crystal  system  functional  remark  core-level O 1s binding energy (from the vacuum level of the adsorbate-free surface, calibrated to one measured line) [eV]  core-level O 1s binding-energy shift (relative to the substrate's own line) [eV]
dried amorphous SiO₂ surface with strained, exposed Si and a free OH density of 1.4 nm⁻²  surface O atom (bonded to Si, and to Mo of the adsorbate; 0.9 Å below the adsorbate-free surface's top heavy atom) beside reacted Mo(NMe2)4 (split into C6H18MoN3 (on O) and C2H6N (on Si)), at a coverage of 0.69/nm²  HSE06 ΔSCF on r2SCAN+rVV10 geometries  its lab check passed, but had no case like this; one small patch, and a learned potential made the glass; the surface is metastable, as it has a lower form; other products may be lower  535.10  -3.06